Calculated properties

Task: estimate the LC-ωPBE-D3(BJ)/SMD//B3LYP-D4 result for the aqueous cleavage of the Si-O bond of SiF2-O in the ring SiF2O(SiH2O) (a cluster model of strained SiO2) by acid hydrolysis with H3O⁺ (with 3 extra explicit water molecules and 1 M etchant, via an associative route) (remark: this method missed its lab check; rough, as its top isn't a saddle; probably too high, as the hydronium must stay beside the bond).
Answer: Gibbs energy barrier at 25 °C (largest rise from the reactants or any minimum reached first) 38.4 kJ/mol and log10 of the Eyring rate per bond in s⁻¹ (25 °C, 1 mol/L of etchant) 6.1

Q: What does ωB97M-V/SMD//B3LYP-D4 give for the aqueous cleavage of the Ge-H bond of GeH(SiH3)2-H (a cluster model of SiGe) by F⁻ (3 further explicit waters, etchant at 1 mol/L, direct path with no adduct) (remark: this method missed its lab check; ωB97M-V's barriers for Ge and SiGe are far above those from measured etch rates)?
A: The Gibbs energy barrier at 25 °C (largest rise from the reactants or any minimum reached first) is 182.7 kJ/mol, the log10 of the Eyring rate per bond in s⁻¹ (25 °C, 1 mol/L of etchant) is -19.2 and the log10 of the second-order Eyring rate constant per bond in L mol⁻¹ s⁻¹ (25 °C, dilute limit) is -19.2.

Task: estimate the PBE0-D3(BJ)/SMD//B3LYP-D4 result for the aqueous oxidation of the Si-Si bond of Si(SiH3)(OH)2-SiH3 (a cluster model of silicon) by peracetic acid with HF (3 further explicit waters, etchant at 1 mol/L, its parts already together, an alternative to the lowest path found, multistep oxidation) (remark: this method missed its lab check).
Answer: Gibbs energy barrier at 25 °C (largest rise from the reactants or any minimum reached first) 65.5 kJ/mol

Q: What does PBE0-D3(BJ)/SMD//B3LYP-D4 give for the Ge(GeH<sub>3</sub>)(OH)<sub>2</sub>-GeH<sub>3</sub>/H2O etch reaction (germanium cluster model, Ge-Ge bond breaking, NH<sub>3</sub>-assisted, aqueous) (with 3 extra explicit water molecules and 1 M etchant, via an associative route) (remark: this method missed its lab check; ωB97M-V's barriers for Ge and SiGe are far above those from measured etch rates)?
A: The Gibbs energy barrier at 25 °C (largest rise from the reactants or any minimum reached first) is 96.8 kJ/mol and the log10 of the Eyring rate per bond in s⁻¹ (25 °C, 1 mol/L of etchant) is -4.2.

Q: What does PBE0-D3(BJ)/SMD//B3LYP-D4 give for the aqueous cleavage of the Si-O bond of SiF2-O in the ring SiF2O(SiH2O)3 (a cluster model of SiO2) by HF2⁻ (3 further explicit waters, etchant at 1 mol/L, associative path) (remark: this method missed its lab check)?
A: The Gibbs energy barrier at 25 °C (largest rise from the reactants or any minimum reached first) is 33.5 kJ/mol and the log10 of the Eyring rate per bond in s⁻¹ (25 °C, 1 mol/L of etchant) is 6.9.

Q: What does ωB97M-V/C-PCM//B3LYP-D4 give for the OH⁻-induced splitting of the Si–N bond of the water-solvated silicon nitride cluster Si(NH<sub>2</sub>)<sub>2</sub>(OH)-NHSiH<sub>3</sub> (1 further explicit water, etchant at 1 mol/L, associative path) (remark: this method missed its lab check; with so few waters the separated reactants lie too high, so the etchant seems too reactive; ωB97M-V's Si-N barriers are far below those from measured etch rates)?
A: The Gibbs energy barrier at 25 °C (largest rise from the reactants or any minimum reached first) is 50.6 kJ/mol and the log10 of the Eyring rate per bond in s⁻¹ (25 °C, 1 mol/L of etchant) is 3.9.

Q: What does ωB97M-V/SMD//B3LYP-D4 give for Ge–H bond cleavage in the germanium cluster model GeH(GeH<sub>3</sub>)<sub>2</sub>-H by OH⁻ in aqueous solution (2 additional explicit waters, etchant concentration 1 mol/L, direct mechanism with no adduct formation, alternative to the lowest-energy path located) (remark: this method missed its lab check; ωB97M-V's barriers for Ge and SiGe are far above those from measured etch rates)?
A: The Gibbs energy barrier at 25 °C (largest rise from the reactants or any minimum reached first) is 122.9 kJ/mol.

Task: estimate the ωB97M-V/C-PCM//B3LYP-D4 result for the breaking of the Al-N bond in [Al(OH)<sub>3</sub>-NH<sub>2</sub>]⁻ (a model cluster for AlN under alkaline conditions) by H<sub>3</sub>PO<sub>4</sub> in aqueous solution (3 added explicit waters, c(etchant) = 1 mol/L, via initial addition of the new group to the metal) (remark: this method missed its lab check; the metal has fewer neighbors than in many solids, so may react far more easily than its film; the metal may hold too few waters; ωB97M-V's barriers on metals are below measured ones).
Answer: Gibbs energy barrier at 25 °C (largest rise from the reactants or any minimum reached first) 11.3 kJ/mol and log10 of the Eyring rate per bond in s⁻¹ (25 °C, 1 mol/L of etchant) 10.8

Task: estimate the ωB97M-V/C-PCM//B3LYP-D4 result for the aqueous cleavage of the Si-C bond of Si(OH)3-C2H5 (a cluster model of a low-k film, as made or after a plasma) by F⁻ (3 further explicit waters, etchant at 1 mol/L, associative path) (remark: this method missed its lab check).
Answer: Gibbs energy barrier at 25 °C (largest rise from the reactants or any minimum reached first) 166.8 kJ/mol and log10 of the Eyring rate per bond in s⁻¹ (25 °C, 1 mol/L of etchant) -16.4

Q: What does ωB97M-V/SMD//B3LYP-D4 give for the aqueous GeH<sub>3</sub>-SiH<sub>3</sub> + F⁻ reaction (Ge–Si cleavage, SiGe cluster model) (with 3 extra water molecules treated explicitly, 1 mol L⁻¹ etchant, direct pathway involving no adduct) (remark: this method missed its lab check; ωB97M-V's barriers for Ge and SiGe are far above those from measured etch rates)?
A: The Gibbs energy barrier at 25 °C (largest rise from the reactants or any minimum reached first) is 162.4 kJ/mol, the log10 of the Eyring rate per bond in s⁻¹ (25 °C, 1 mol/L of etchant) is -15.7 and the log10 of the second-order Eyring rate constant per bond in L mol⁻¹ s⁻¹ (25 °C, dilute limit) is -15.7.

Task: estimate the PBE0-D3(BJ)/SMD//B3LYP-D4 result for the aqueous cleavage of the Ga-O bond of [Ga(OH)3-OSi(OH)3]⁻ (a cluster model of a silicate of Ga) by HF with H3O⁺ (via initial addition of the incoming ligand to the metal, 1 M etchant as a preformed complex, 3 added explicit waters) (remark: this method missed its lab check; the metal has fewer neighbors than in many solids, so may react far more easily than its film; the metal may hold too few waters; ωB97M-V's barriers on metals are below measured ones; forms with a further bridge, which can be much lower, were left out).
Answer: Gibbs energy barrier at 25 °C (largest rise from the reactants or any minimum reached first) 30.3 kJ/mol and log10 of the Eyring rate per bond in s⁻¹ (25 °C, 1 mol/L of preassociated etchant) 7.5

Task: estimate the PBE0-D3(BJ)/SMD//B3LYP-D4 result for the scission of the germanium–oxygen bond in Ge(OH)<sub>3</sub>-OSi(OH)<sub>3</sub> (a molecular model for the oxide of SiGe) by HCl in water (3 more waters included explicitly, 1 mol dm⁻³ etchant with its components already associated, proceeds associatively, not by the lowest path found) (remark: this method missed its lab check).
Answer: Gibbs energy barrier at 25 °C (largest rise from the reactants or any minimum reached first) 31.2 kJ/mol

Task: estimate the PBE0-D3(BJ)/SMD//B3LYP-D4 result for Si-Si bond cleavage in SiH(SiH<sub>3</sub>)F-SiH<sub>3</sub> (a cluster model of silicon) by OH⁻ in aqueous solution (with 3 extra explicit water molecules and 1 M etchant, via an associative route) (remark: this method missed its lab check; rough, as its top isn't a saddle).
Answer: Gibbs energy barrier at 25 °C (largest rise from the reactants or any minimum reached first) 38.4 kJ/mol and log10 of the Eyring rate per bond in s⁻¹ (25 °C, 1 mol/L of etchant) 6.1

Q: What does LC-ωPBE-D3(BJ)/SMD//B3LYP-D4 give for Ta-N scission by H<sub>3</sub>PO<sub>4</sub> at an oxidized Ta nitride surface (aqueous, cluster model TaO(OH)<sub>2</sub>-NHTaO(OH)<sub>2</sub>) (pathway other than the lowest located, new ligand first coordinates at the metal center, 3 additional waters treated explicitly, 1 molar etchant) (remark: this method missed its lab check; the metal has fewer neighbors than in many solids, so may react far more easily than its film; the metal may hold too few waters; ωB97M-V's barriers on metals are below measured ones; forms with a further bridge, which can be much lower, were left out)?
A: The Gibbs energy barrier at 25 °C (largest rise from the reactants or any minimum reached first) is 74.1 kJ/mol.

Q: What does ωB97M-V/SMD//B3LYP-D4 give for GeH(SiH<sub>3</sub>)<sub>2</sub>–SiH<sub>3</sub> + H2O (aqueous Ge–Si cleavage, SiGe cluster model) (neat H₂O, 3 added explicit H₂O, direct route other than the lowest-lying one located, no intermediate adduct) (remark: this method missed its lab check; rough, as a constrained structure stands in for a saddle; ωB97M-V's barriers for Ge and SiGe are far above those from measured etch rates)?
A: The Gibbs energy barrier at 25 °C (largest rise from the reactants or any minimum reached first) is 208.0 kJ/mol.

Q: What does LC-ωPBE-D3(BJ)/SMD//B3LYP-D4 give for the cleavage of the Si–O bond by aqueous OH⁻ in the Si(OH)F<sub>2</sub>-OSi(OH)<sub>3</sub> cluster model of SiO<sub>2</sub> (with 3 extra explicit water molecules and 1 M etchant, via an associative route) (remark: this method missed its lab check)?
A: The Gibbs energy barrier at 25 °C (largest rise from the reactants or any minimum reached first) is 59.3 kJ/mol and the log10 of the Eyring rate per bond in s⁻¹ (25 °C, 1 mol/L of etchant) is 2.4.

Task: estimate the PBE0-D3(BJ)/SMD//B3LYP-D4 result for the hydrolysis of the Ge-Ge bond in GeH<sub>2</sub>(GeH<sub>3</sub>)-GeH<sub>3</sub> (a cluster model of germanium) in aqueous solution (3 additional explicit water molecules, pure water, direct pathway without an adduct) (remark: this method missed its lab check; rough, as its top isn't a saddle; ωB97M-V's barriers for Ge and SiGe are far above those from measured etch rates).
Answer: Gibbs energy barrier at 25 °C (largest rise from the reactants or any minimum reached first) 172.8 kJ/mol and log10 of the Eyring rate per bond in s⁻¹ (25 °C, in pure water) -17.5

Q: What does ωB97M-V/SMD//B3LYP-D4 give for the aqueous cleavage of the Si-O bond of Si(OH)2-O in the ring Si(OH)2O(SiH2O)2 (a cluster model of strained SiO2) by F⁻ (with 3 extra explicit water molecules and 1 M etchant, via an associative route) (remark: this method missed its lab check)?
A: The Gibbs energy barrier at 25 °C (largest rise from the reactants or any minimum reached first) is 43.7 kJ/mol, the log10 of the Eyring rate per bond in s⁻¹ (25 °C, 1 mol/L of etchant) is 5.1 and the log10 of the second-order Eyring rate constant per bond in L mol⁻¹ s⁻¹ (25 °C, dilute limit) is 5.1.

Q: What does DLPNO-CCSD(T)/CBS//B3LYP-D4 plus ωB97M-V/SMD solvation give for Si–Si bond oxidation in Si(OH)<sub>3</sub>-SiH<sub>3</sub> (Si cluster model) by aqueous HO<sub>2</sub>⁻ (3 more waters included explicitly, 1 mol dm⁻³ etchant, oxidation proceeds stepwise) (remark: this method missed its lab check)?
A: The Gibbs energy barrier at 25 °C (largest rise from the reactants or any minimum reached first) is 27.8 kJ/mol and the log10 of the Eyring rate per bond in s⁻¹ (25 °C, 1 mol/L of etchant) is 7.9.

Task: estimate the r2SCAN-D4/SMD//B3LYP-D4 result for the aqueous cleavage of the B-O bond of [B(OH)2F-OSiH3]⁻ (a cluster model of borosilicate glass) by water (3 further explicit waters, in pure water, dissociative path) (remark: this method missed its lab check).
Answer: Gibbs energy barrier at 25 °C (largest rise from the reactants or any minimum reached first) 49.5 kJ/mol and log10 of the Eyring rate per bond in s⁻¹ (25 °C, in pure water) 4.1

Q: What does LC-ωPBE-D3(BJ)/SMD//B3LYP-D4 give for the aqueous oxidation of the Si-H bond of Si(OSiH3)3-H (a cluster model of silicon's native oxide) by H2O2 with HCl (3 further explicit waters, etchant at 1 mol/L, its parts already together, an alternative to the lowest path found, one-step oxidation) (remark: this method missed its lab check)?
A: The Gibbs energy barrier at 25 °C (largest rise from the reactants or any minimum reached first) is 156.2 kJ/mol.

Task: estimate the ωB97M-V/SMD//B3LYP-D4 result for the aqueous oxidation of the Ge-Si bond of GeH2(SiH3)-SiH3 (a cluster model of SiGe) by H2O2 with HF (3 further explicit waters, etchant at 1 mol/L, its parts already together, one-step oxidation) (remark: this method missed its lab check; ωB97M-V's barriers for Ge and SiGe are far above those from measured etch rates).
Answer: Gibbs energy barrier at 25 °C (largest rise from the reactants or any minimum reached first) 118.4 kJ/mol and log10 of the Eyring rate per bond in s⁻¹ (25 °C, 1 mol/L of preassociated etchant) -8.0

Q: What does ωB97M-V/SMD//B3LYP-D4 give for the aqueous cleavage of the Si-Cl bond of Si(SiH3)3-Cl (a cluster model of silicon after a halogen's etch) by H3PO4 (3 further explicit waters, etchant at 1 mol/L, associative path) (remark: this method missed its lab check; rough, as its top isn't a saddle)?
A: The Gibbs energy barrier at 25 °C (largest rise from the reactants or any minimum reached first) is 69.9 kJ/mol, the log10 of the Eyring rate per bond in s⁻¹ (25 °C, 1 mol/L of etchant) is 0.6 and the log10 of the second-order Eyring rate constant per bond in L mol⁻¹ s⁻¹ (25 °C, dilute limit) is 0.6.

Task: estimate the ωB97M-V/C-PCM//B3LYP-D4 result for the reaction of H<sub>2</sub>O<sub>2</sub> with GaF<sub>2</sub>(H<sub>2</sub>O)–OGa(OH)<sub>2</sub>(H<sub>2</sub>O) (model compound for Ga<sub>2</sub>O<sub>3</sub>) in water that cleaves the Ga–O linkage but not the reagent's O–O bond (pathway other than the lowest located, new ligand first coordinates at the metal center, 3 additional waters treated explicitly, 1 molar etchant) (remark: this method missed its lab check; the metal has fewer neighbors than in many solids, so may react far more easily than its film; the metal may hold too few waters; ωB97M-V's barriers on metals are below measured ones; forms with a further bridge, which can be much lower, were left out).
Answer: Gibbs energy barrier at 25 °C (largest rise from the reactants or any minimum reached first) 55.6 kJ/mol